DFT results

RPBE run on MgZnO2 (space group Cm), Cm order with 50% unlike pairs finished: E_rel (reference: Cm ordering, 56% unlike pairs) = 1.193 meV/atom